Simulation summary

crystal & space group & case & method & remark & result & lab value \\
\hline
LiCu2Si & Fm-3m & Ag substituting for Cu, 1 in 16 & MACE-MPA-0 (machine-learned potential) & - & substitution energy E$_{sub}$ 0.54 eV & - \\
WMo$_2$CrN$_4$ & P3m1 & titanium on the chromium site (Ti$_{Cr}$) (site 2 of 2), 25% Ti-doped & HSE & - & average DOS within approximately ±0.4 eV of the Fermi level 0.322 states/eV per atom & - \\
Ge$_5$Si & P2$_1$ & tin on the germanium site (Sn$_{Ge}$) (site 2 of 5), sublattice concentration 1/20 & r²SCAN & - & a 3.990 Å; length of lattice vector b 6.598 Å; unit-cell parameter c 10.56 Å; average distance from the dopant site to its 4 nearest neighbors 2.563 Å; relative change in volume per atom 2.098 % & - \\
W$_3$VS$_5$Se$_3$ & Pm & neutral antisite tungsten on the selenium sublattice (W$_{Se}$) (site 3 of 3), supercell size: 24 atoms, reference: pure elements & optPBE-vdW & doubtful: it includes the strain energy of another functional's geometry & formation enthalpy 3.82 eV & - \\
HfTiTe$_2$ & P$\bar{6}$2m & - & GGA-PBEsol & - & average DOS within approximately ±0.4 eV of the Fermi level 0.372 states/eV per atom; mixing energy relative to TiTe and HfTe in the P$\bar{6}$m2 structure 19.18 meV/atom & - \\
TaWMo$_2$ & Immm & (010) face, 11.2 Å thick film & r²SCAN & - & mean NN distance 2.710 Å; slab thickness d between the centres of the outermost atoms 9.070 Å; shortest nearest-neighbor distance 2.669 Å & - \\
Li2TlCl3 & Immm & (010) surface, 12.8 Å film & GGA-PBEsol & - & calculated E$_g$ (direct) 3.474 eV & - \\
HfSi2 & P21/m & - & WC & - & calculated bandgap energy 0.00 eV & HfSi2 (Cmcm): band gap 0 eV (metallic, no gap) \\
BaPdTe & P-6m2 & neutral Te vacancy (site 2 of 2), 36-atom cell & HISS & - & calculated width of the largest electronic gap close to E$_F$ 0.308 eV; calculated HOMO-LUMO energy gap ΔE$_{HL}$ 0.308 eV & - \\
ScZrSnC & P6$_3$mc & (11$\bar{2}$0) face, 8.3 Å thick film & r²SCAN & - & surface energy 1.87 J m⁻² & - \\
RhPd3Te6 & R3 & Fe substituting for Pd (site 2 of 3), 1 in 12 & vdW-DF2 & doubtful & average DOS within approximately ±0.4 eV of the Fermi level 0.534 states/eV per atom & - \\
CdZnSSe & Pmn2$_1$ & (100) face, 14.2 Å thick film & PET-OMAD-S (machine-learned potential) & - & surface energy 0.35 J m⁻² & - \\
RbNaO & P4/nmm & (100) surface, 10.1 Å film & r²SCAN & - & ionization potential (IP) 2.50 eV & - \\
Cs$_2$IrClBr$_5$ & I4mm & - & HSE & doubtful & calculated bandgap energy 0.91 eV & - \\
ScPt2Zn & I-4m2 & (100) surface, 7.6 Å film & HSE & doubtful: it includes the strain energy of another functional's geometry & surface energy 1.80 J m⁻² & - \\
Sr$_4$RuFe$_3$O$_{12}$ & P4/mmm & - & MS1 & - & average DOS within approximately ±0.4 eV of the Fermi level 0.193 states/eV per atom; spin polarization near the Fermi level 13.48 %; maximum atom-resolved spin moment 3.898 μB & - \\